Calculated properties

PBEsol (partly with r2SCAN force constants) + T-matrix and Boltzmann transport predicts that Cl on N's site in BN (F-43m) (neutral, 1e20 defects/cm³) (remark: the same calculation in r2SCAN missed its lab check; from a small supercell, whose images affect the defect strongly) has a lattice thermal conductivity κ_L at 300 K in the mass-only approximation for defect scattering of 515 W/(m K) and a lattice thermal conductivity at 300 K with defect scattering from force-constant changes only of 426 W/(m K).
HSE06 (partly with r2SCAN force constants) + T-matrix and Boltzmann transport predicts that Zn on Si's site in beta-Si3N4 (P63/m) (neutral, 2 unpaired electrons, averaged over directions) (remark: the same calculation in r2SCAN missed its lab check; leaves out scattering by the defect's spin or reorientation; may not be converged in the phonon mesh; rough, as it's largely extrapolated to long waves; this method makes the pure crystal's conductivity far too high; the force constants are rough) has a lattice thermal conductivity κ_L (300 K, 1e21 defects/cm³) of 23.8 W/(m K).
HSE06 (partly with r2SCAN force constants) + T-matrix and Boltzmann transport predicts that Pt on Al's site in alpha-Al2O3 (R-3c) (charge -3, Pt relaxed off the site, no free-carrier scattering, 1e20 defects/cm³, averaged over directions) (remark: the same calculation in r2SCAN missed its lab check on dopants that give free carriers; may not be converged in the phonon mesh) has a lattice thermal conductivity κ_L at 300 K in the mass-only approximation for defect scattering of 26.4 W/(m K).
HSE06 (partly with r2SCAN force constants) + T-matrix and Boltzmann transport gives a Ni interstitial (Ni_i) in 4H-SiC (4H polytype, charge +1, 1 unpaired electron(s), no free-carrier scattering, 1×10²⁰ defects/cm³, direction-averaged) (remark: the same calculation in r2SCAN missed its lab check on dopants that give free carriers; the defect's scattering is probably a little low; leaves out scattering by the defect's spin or reorientation; rough, as its electronic state depends on the k-points) a κ_ph at 300 K for a 20 nm phonon-boundary scattering length of 24.7 W/(m K), a κ_ph at 300 K for a 100 nm phonon-boundary scattering length of 50.2 W/(m K) and a κ_ph at 300 K for a 1000 nm phonon-boundary scattering length of 81.6 W/(m K).
r2SCAN + T-matrix and Boltzmann transport gives a Ta dopant on an In site (Ta_In) in wurtzite InN (net charge +2 per defect, number density 1 x 10^20/cm^3, scattering by free charge carriers excluded) (remark: this method missed its lab check on dopants that give free carriers; the defect's scattering is probably a little low) a lattice thermal conductivity perpendicular to the c axis at 300 K of 69.0 W/(m K) and a lattice thermal conductivity along the c axis at 300 K of 73.2 W/(m K).
r2SCAN + T-matrix and Boltzmann transport predicts that a Zn interstitial (Zn_i) in beta-Ga2O3 (C2/m, monoclinic) (direction-averaged, defect charge +2, carrier-phonon scattering not included) (remark: this method missed its lab check on dopants that give free carriers; the defect's scattering is probably a little low) has a phonon thermal conductivity at 300 K and a defect density of 1 × 10¹⁷ cm⁻³ of 18.7 W/(m K), a κ_lat(300 K) at a defect concentration of 1×10¹⁸ cm⁻³ of 18.6 W/(m K), a lattice thermal conductivity at 300 K for a defect concentration of 1 × 10¹⁹ cm⁻³ of 17.7 W/(m K), a lattice heat conductivity for 1 × 10²⁰ defects per cubic centimetre at 300 K of 13.2 W/(m K) and a lattice thermal conductivity κ_L (300 K, 1e21 defects/cm³) of 6.69 W/(m K).
HSE06 (partly with r2SCAN force constants) + T-matrix and Boltzmann transport gives B on P's site in zinc-blende InP (F-43m) (neutral, 2 unpaired electrons, 1e20 defects/cm³) (remark: the same calculation in r2SCAN missed its lab check; leaves out scattering by the defect's spin or reorientation; rough, as its electronic state depends on the k-points) a κ_ph at 300 K for a 20 nm phonon-boundary scattering length of 3.52 W/(m K), a κ_ph at 300 K for a 100 nm phonon-boundary scattering length of 6.78 W/(m K) and a κ_ph at 300 K for a 1000 nm phonon-boundary scattering length of 10.9 W/(m K).
r2SCAN + T-matrix and Boltzmann transport gives an Al dopant on a Sn site (Al_Sn) in tetragonal rutile SnO2 (1 × 10²⁰ cm⁻³ neutral defects, each with 1 unpaired spin) (remark: this method missed its lab check; leaves out scattering by the defect's spin or reorientation; sensitive to a small gap between the defect's levels) a lattice thermal conductivity perpendicular to the c axis at 300 K of 28.4 W/(m K) and a lattice thermal conductivity along the c axis at 300 K of 39.8 W/(m K).
PBEsol (partly with r2SCAN force constants) + T-matrix and Boltzmann transport predicts that a Si dopant on an Al site (Si_Al) in zinc blende AlSb (charge state -1, off-site Si (interstitial–vacancy-like), free-carrier scattering neglected, defect concentration 1×10²⁰ cm⁻³) (remark: the same calculation in r2SCAN missed its lab check on dopants that give free carriers; the defect's scattering is probably a little low; from a small supercell, whose images affect the defect strongly) has a κ_ph at 300 K for a 20 nm phonon-boundary scattering length of 3.12 W/(m K), a κ_ph at 300 K for a 100 nm phonon-boundary scattering length of 5.09 W/(m K) and a κ_ph at 300 K for a 1000 nm phonon-boundary scattering length of 8.02 W/(m K).
PBEsol (partly with r2SCAN force constants) + T-matrix and Boltzmann transport predicts that a Rh dopant on a Ge site (Rh_Ge) in zinc blende GeSi (ordered structure, neutral charge state with 1 unpaired electron, defect concentration 1×10²⁰ cm⁻³) (remark: the same calculation in r2SCAN missed its lab check; leaves out scattering by the defect's spin or reorientation; rough, as its electronic state depends on the k-points; the real, disordered material conducts heat much less well) has a κ_ph at 300 K for a 20 nm phonon-boundary scattering length of 6.93 W/(m K), a κ_ph at 300 K for a 100 nm phonon-boundary scattering length of 13.2 W/(m K) and a κ_ph at 300 K for a 1000 nm phonon-boundary scattering length of 20.0 W/(m K).
r2SCAN + T-matrix and Boltzmann transport predicts that Cr on Al's site in wurtzite AlN (P63mc) (neutral, 3 unpaired electrons, 1e20 defects/cm³, averaged over directions) (remark: this method missed its lab check; leaves out scattering by the defect's spin or reorientation) has a κ_ph at 300 K for a 20 nm phonon-boundary scattering length of 29.4 W/(m K), a κ_ph at 300 K for a 100 nm phonon-boundary scattering length of 60.3 W/(m K) and a κ_ph at 300 K for a 1000 nm phonon-boundary scattering length of 94.5 W/(m K).
PBEsol (partly with r2SCAN force constants) + T-matrix and Boltzmann transport predicts that a Pb dopant on a Ga site (Pb_Ga) in GaInZnO4 (R3m, rhombohedral) (ordered model, q = +1, n_def = 1×10²⁰ cm⁻³, without phonon-carrier scattering) (remark: the same calculation in r2SCAN missed its lab check on dopants that give free carriers; the defect's scattering is probably a little low; the real, disordered material conducts heat much less well) has a lattice thermal conductivity perpendicular to the c axis at 300 K of 19.0 W/(m K) and a lattice thermal conductivity along the c axis at 300 K of 13.9 W/(m K).